PBE+U predicts that SrLaFe2O5 (space group Pmc21) has a formation enthalpy of -2.58 eV per atom.
PET-OMAD-S (machine-learned potential) predicts that Pt6SnSi2 (space group P-62m) has a formation enthalpy of -0.50 eV per atom.